Calculated properties

compound & symmetry & system & method & remark & result \\
\hline
Na₂Cu₂CrTe₄ & No. 12 & (010) face, 4.0 Å thick film & DFT-r2SCAN & - & net magnetic moment μ 0.22 Bohr magnetons per atom \\
Na2CoSe2 & Ibam & neutral Co-on-Na antisite, 30-atom cell & DFT-HSE06 & not the ground state & total spin magnetic moment of the cell 20 μB; largest local spin magnetic moment μ_spin 2.489 μB \\
B₂S₂O₉ & No. 5 & 2D sheet, 2-layer slab & r2SCAN+D4 & - & E_vac − E_CBM 2.03 eV \\
Ti₂InS & No. 160 & (112̄0) face, 5.0 Å thick film & DFT-r2SCAN & doubtful: it includes the strain energy of another functional's geometry & specific surface energy 1.13 J/m2 \\